* monoclinic BiSbSeTe2 (#11): GGA-PBE calculated gap between filled and empty levels 0.080 eV
* trigonal In2AlNP2 (#156), (11-20) surface plane, 5.8 Å film: r2SCAN meta-GGA electron affinity 4.38 eV
* tetragonal LaY3O4I4 (#107): PBE+D3(BJ) volume 24.0 Å³ per atom
* hexagonal Ag3Li3Ga2 (#187), neutral point defect Vac_Ga (site 2 of 2), 24-atom cell: optB86b-vdW density of states within about 0.4 eV of the Fermi level 0.336 states/eV per atom
* monoclinic ordered GeS0.2Se0.4Te0.4 (#8), (010) surface plane, 4.0 Å film: DFT-LDA electron affinity 3.78 eV
* orthorhombic YAl2InN4 (#47): GGA-PBEsol (remark: doubtful) mean electron effective mass 0.16 electron masses
* AlB2-type ZrB2 (P6/mmm), (11-20) surface, 4.7 Å film: GGA-PBE (remark: doubtful: the k-mesh, or the interpolation on it, may be too coarse) density of states within about 0.2 eV of the Fermi level 0.353 states/eV per atom
* B2 ScCd (#221), (110) surface plane, 12.3 Å film: GGA-PBEsol surface energy 1.28 J/m²
* orthorhombic CaF2 (#62), (010) surface plane, 7.3 Å film: PBE+D3(BJ) (remark: doubtful: it includes the strain energy of another functional's geometry) surface energy 0.71 J/m² [experiment: CaF2 (phase not stated): surface energy = 0.45 J/m² (78 K)]
* GeCSi6 (Pm): GFN1-xTB (tight binding) volume 19.2 Å³ per atom
* ordered HfTe1.5S1.5, neutral point defect Vac_Te (next to 1 S) in a sheet, 32-atom cell: GGA-PBE height between the outermost atoms 6.842 Å, largest shift of a host atom 0.828 Å
* trigonal CaV2As2 (#164), (11-20) surface plane, 7.9 Å film: GGA-PBEsol work function 3.79 eV
* monoclinic ordered In0.6Ga0.4P0.2As0.8 (#8), neutral point defect Vac_Ga (site 1 of 2), 30-atom cell: GGA-PBE (remark: doubtful: the moment doesn't fit the electron count, so bands are partly filled on this k-mesh) net spin moment of the cell 1.188 μB, largest spin moment on one atom 0.141 μB
* MgO (Fm-3m), As substituting for O, 1 in 16: GGA-PBEsol net spin moment of the cell 0.999 μB, largest spin moment on one atom 0.316 μB
* In2BiTe3, slab cut parallel to the (10-10) plane, about 8 Å thick ({211} on the underlying cubic axes), with Ga for the outermost In: GGA-PBEsol (remark: doubtful) density of states within about 0.2 eV of the Fermi level 0.352 states/eV per atom
* Ti2SnGeO8 (Immm): HSE06 hybrid DFT (remark: doubtful: it includes the strain energy of another functional's geometry) energy of mixing from TiSnO4 and TiGeO4 in the Cmmm structure 8.366 meV/atom
* rhombohedral Zn3GeO4 (#160), (11-20) surface plane, 8.5 Å film: r2SCAN meta-GGA (remark: doubtful: it includes the strain energy of another functional's geometry) surface energy 0.47 J/m²
* trigonal TaSi2 (#151), point defect Nb_Ta, 1 in 9: GGA-PBEsol substitution energy -0.27 eV
* hexagonal CsMgCl3 (#194), (11-20) surface plane, 14.9 Å film: AM05 ionization potential 6.57 eV
* monoclinic SnSi2N4 (#11), (010) surface plane, 6.1 Å film: PBEsol+D3(BJ) (remark: doubtful: it includes the strain energy of another functional's geometry) surface energy 2.37 J/m²
* cubic ZnPb (#221), (110) surface plane, 12.9 Å film: WC calculated band gap 0.00 eV
* YPd2Sb2 (P4/nmm), (100) surface, 6.7 Å film: GGA-PBE mean distance to the nearest neighbour 2.715 Å, distance between the film's outermost nuclei 5.550 Å, shortest distance between two atoms 2.566 Å
* chalcopyrite AgInSe2, (110) surface plane, 10.9 Å film: GGA-PBE mean distance to the nearest neighbour 2.599 Å, distance between the film's outermost nuclei 9.752 Å, shortest distance between two atoms 2.522 Å
* cubic Ca4SiIBr3 (#215): PET-OMAD-S (machine-learned potential) (remark: doubtful: the cell and its end members may not have kept one structure) energy of mixing from Ca4SiBr4 and Ca4SiI4 in the P-43m structure 36.21 meV/atom